Computed values

NaO7V3 [#5] was studied in HSE06, where its computed smallest direct gap equals 2.25 eV.
AlCrLa2O6 [#14] was studied in r2SCAN, where its maximum local moment m_max equals 2.30 μB, its magnetisation μ0M equals 0.00 T and its ferromagnetic stabilization energy relative to the lowest competing magnetic order equals -61 meV per magnetic atom.